DFT results

HF adsorbed on the Ru(0001) surface / rev-vdW-DF2 / F–H bond distance in the adsorbate 0.95 Å
HF adsorbed on Cu(111) / rev-vdW-DF2 / F–H bond distance in the adsorbate 0.95 Å
HF adsorbed on Ir(211) / rev-vdW-DF2 / F–H bond distance in the adsorbate 0.96 Å
HF* on Si-terminated PtSi(011) (setting with b < a < c) / rev-vdW-DF2 / F–H bond distance in the adsorbate 0.95 Å